First-principles data

YTeCl, sheet by GGA-PBEsol (remark: doubtful) → ionization potential (IP) 5.95 eV
Ni7PdPtMn3 (Pmmm), at 1.5 gigapascals by GGA-PBEsol → density of states within about 0.4 eV of the Fermi energy 1.096 states/eV per atom, spin polarisation of the electronic states near the Fermi level 6.35 %, largest on-site spin moment 3.196 μ_B
CH3SiNO (Pnma), at 2 gigapascals by HSE06+D3(BJ) → calculated band gap 7.05 eV
Ga2V (P6_222) by MACE-MPA-0 (machine-learned potential) (remark: doubtful: the cell is unstable against strain in DFT) → bulk modulus 123 GPa
L12 Al3Ti by r2SCAN meta-GGA → density of states within about 0.2 eV of the Fermi energy 0.558 states/eV per atom, average band velocity magnitude at EF 5.277 10⁵ m/s, Voigt–Reuss–Hill shear modulus 78.78 GPa, VRH Young's modulus 192.7 GPa, elastic modulus C11 205.6 GPa, elastic modulus C12 71.21 GPa; vs measured: Al3Ti (tI8, I4/mmm): shear modulus 93 GPa (polycrystal, average of single-crystal constants), Young's modulus 215.7 GPa (polycrystal, average of single-crystal constants)
MnCo3 (P63/mmc), -2% biaxial strain in the (0001) plane by MEAM (force field) → cell volume per atom 10.9 Å³ per atom
La4Ir3Ge (Pmm2), at 4.5 GPa by GGA-PBEsol → density of states within about 0.2 eV of the Fermi energy 0.545 states/eV per atom
NiFr2F6 (Fm-3m) by DSH → calculated band gap 8.10 eV
Ni4HfS4 (I-42m) by SevenNet-l3i5 (machine-learned potential) → elastic modulus C44 7.86 GPa, VRH Poisson's ratio 0.421, aggregate compressional wave velocity VP 4.367 km s⁻¹, transverse elastic wave velocity in the polycrystal 1.609 km s⁻¹, θD from the mean sound velocity 213.6 K
BaKP (F-43m), ε_biax = -2.4% in the (110) plane by r2SCAN meta-GGA (remark: doubtful) → electron band mass 0.28 m₀
Te2Se (P6_3mc), optimized starting from the Cmc2_1 phase by HSE06+D3(BJ) → calculated band gap 0.79 eV
antifluorite Rb2O (Fm-3m), at 1 gigapascals by TASK → calculated band gap 4.00 eV